Calculated properties

When Ca5MgO6 in C2/m, #12 is calculated with DFT (r2SCAN), the magnetization M is 0.00 μB/atom.

We ran the study of adsorption in HSE06+D4 (starting from r2SCAN's structures) on the (20-21) facet of YNi4In6 in P-6m2, #187 (remark: on one of two sides that nearly tie) and found that its H adsorption energy (HSE06+D4) is -0.61 eV, its CO adsorption energy (HSE06+D4) is -1.934 eV and its hydrogen adsorption energy minus CO adsorption energy from HSE06 with the D4 dispersion correction is 1.32 eV.

We ran RPBE on the (0001) surface of Hf2SnC MAX phase in P63/mmc (slab: large) and found that its adsorption energy of atomic hydrogen at the GGA-RPBE level is -1.311 eV.

When Gd2SeBr2 in R-3m, #166 is calculated with r2SCAN+D4, the bulk modulus B is 26 GPa.

When BaCdBi2 in I4/mmm, #139 is calculated with DFT (r2SCAN), the volume is 34.4 Å3/atom.

We ran DFT-PBEsol on V12Al3C8 in P63/mcm, #193 and found that its formation energy from the elements is -0.62 eV per atom.

We ran DFT (r2SCAN) on Y2PdAl in P4/mmm, #123 and found that its D_calc is 5.74 g/cm^3, its energy relative to the most stable decomposition products is 45 meV/atom, its crystal binding energy relative to isolated atoms is 4.64 eV per atom and its DOS(EF) is 0.49 per eV per atom.

When SrMg9In3 in C2/m is calculated with DFT (r2SCAN), the volume is 24.5 Å3/atom.

Measurements on Nb3Bi (Pm-3n) find a band gap of 0 eV (A15, a metal, no gap). When A15 Nb3Bi is calculated with hybrid DFT (HSE06), the calculated Eg is 0.00 eV.

When Sr3In3Al in C2/m, #12 is calculated with r2SCAN+rVV10, the D_calc is 4.72 g/cm^3, the energy relative to the most stable decomposition products is 19 meV/atom, the crystal binding energy relative to isolated atoms is 3.01 eV per atom and the DOS(EF) is 0.63 per eV per atom.

When Mg3Bi4Sb2 in P-1, #2 is calculated with r2SCAN+rVV10, the D_calc is 7.23 g/cm^3, the crystal binding energy relative to isolated atoms is 2.45 eV per atom and the DOS(EF) is 0.385 per eV per atom.

We ran DFT (r2SCAN) on Zr3Sb in I-4, #82 and found that its minimum swap energy ΔE_swap over pairs of unlike atoms is 2.48 eV.